Calculated properties

Mg substituting for Ru at the Σ5 (310)[001] symmetric tilt grain boundary in RuAl with the CsCl structure, substituting for Ru 3.2 Å from the boundary plane, one solute atom per 0.84 nm² | r²SCAN (remark: not checked against measurements) | E_seg relative to a substitutional site in bulk RuAl (negative if bound): 0.09 eV